Compound, Case, Theory, Remark, Result
amorphous Si3N4 functionalized with NH2 (4.3/nm²) and NH (4.3/nm²), "etch step (*N)3Si(NH2) + HF(g) + H2O(g) → (*N)2SiF(NH2) + *NH + H2O(g) (HF breaking the Si-N back bond, with H2O as the proton's relay), at the Si that starts bonded to N at 1.73, N at 1.73, N at 1.79 and N at 1.79 Å, whose 1.79 Å bond breaks, 1.16 nm² cell", transition-state theory on RPBE//r²SCAN+rVV10, "r2SCAN+rVV10 missed its lab check on barriers; a higher saddle may lie on the way; a lower path may exist; its edge-sharing tetrahedra may be unusually reactive; one patch of a glass that a learned potential made; one site of one small amorphous model; the surface is metastable, as it has a lower form", "log10 of the rate constant of crossing the barrier in s⁻¹ (from the adsorbed state, 25 °C) -11.2; log10 of the rate constant of crossing the barrier in s⁻¹ (from the adsorbed state, 250 °C) -0.7; log10 of the rate constant of crossing the barrier in s⁻¹ (from the adsorbed state, 600 °C) 5.0"
short-circuited RuAl(110)/Hf0.5Zr0.5O2(001)/RuAl(110) capacitor with a ferroelectric Pca2_1 film, "8 cation planes thick, ordered alloy, CsCl-type RuAl strained to fit the film, abrupt single-domain model, polarization counted from cubic fluorite, polarized from bottom to top, with one O moved from the film's outermost layer into the electrode at the bottom interface, one per 79 Å², neutral cell", r²SCAN+rVV10, not checked against measurements, distance from the emptied site to the nearest Zr (after relaxation) 2.23 Å; distance from the emptied site to the nearest Ru (after relaxation) 1.94 Å; distance from the emptied site to the nearest O (after relaxation) 2.47 Å; distance from the emptied site to the nearest Hf (after relaxation) 2.23 Å; distance from the emptied site to the nearest Al (after relaxation) 1.94 Å; distance from the moved O to the nearest Ru (after relaxation) 2.11 Å